Computed values

compound  case  functional  remark  peak position of the electron-impact ionization cross section [eV]
gaseous BiF4  name: bismuth tetrafluoride  binary-encounter-Bethe (BEB) theory on G0W0 levels//ωB97X-D3(BJ)  not checked against measurements  106
gaseous GeCl2(NMe3)  name: dichloro(trimethylamine)germanium  binary-encounter-Bethe (BEB) theory on G0W0 levels//ωB97X-D3(BJ)  not checked against measurements  68
gaseous InCl2(NMe2)  name: dichloro(dimethylamido)indium  binary-encounter-Bethe (BEB) theory on G0W0 levels//ωB97X-D3(BJ)  not checked against measurements  74
gaseous BMe(OMe)  name: methoxo(methyl)boron  binary-encounter-Bethe (BEB) theory on G0W0 levels//ωB97X-D3(BJ)  not checked against measurements  76
gaseous AsO2(OH)  name: hydroxodioxoarsenic  binary-encounter-Bethe (BEB) theory on G0W0 levels//ωB97X-D3(BJ)  not checked against measurements  91
gaseous GeMe3(NHtBu)  name: (tert-butylamino)trimethylgermane  binary-encounter-Bethe (BEB) theory on G0W0 levels//ωB97X-D3(BJ)  not checked against measurements  70
gaseous C2F5COF  name: pentafluoropropionyl fluoride  binary-encounter-Bethe (BEB) theory on G0W0 levels//ωB97X-D3(BJ)  not checked against measurements  118
gaseous ZnMe(tBu)  name: (tert-butyl)(methyl)zinc  binary-encounter-Bethe (BEB) theory on G0W0 levels//ωB97X-D3(BJ)  not checked against measurements  76
gaseous ZnMe(iBu)  name: isobutyl(methyl)zinc  binary-encounter-Bethe (BEB) theory on G0W0 levels//ωB97X-D3(BJ)  not checked against measurements  76
gaseous SiCl2(OEt)  name: dichloro(ethoxo)silicon  binary-encounter-Bethe (BEB) theory on G0W0 levels//ωB97X-D3(BJ)  not checked against measurements  73
gaseous Te(NMe2)(OH)  name: (dimethylamido)(hydroxo)tellurium  binary-encounter-Bethe (BEB) theory on G0W0 levels//ωB97X-D3(BJ)  not checked against measurements  70
gaseous BH2(NCO)  name: (isocyanato)borane  binary-encounter-Bethe (BEB) theory on G0W0 levels//ωB97X-D3(BJ)  not checked against measurements  84
gaseous GeHI2  name: diiodogermyl radical  binary-encounter-Bethe (BEB) theory on G0W0 levels//ωB97X-D3(BJ)  not checked against measurements  52
gaseous B(OH)2  name: dihydroxoboron  binary-encounter-Bethe (BEB) theory on G0W0 levels//ωB97X-D3(BJ)  not checked against measurements  88
gaseous InCl2  name: indium dichloride  binary-encounter-Bethe (BEB) theory on G0W0 levels//ωB97X-D3(BJ)  not checked against measurements  70
gaseous SiF3(OPh)  name: trifluoro(phenoxy)silane  binary-encounter-Bethe (BEB) theory on G0W0 levels//ωB97X-D3(BJ)  not checked against measurements  88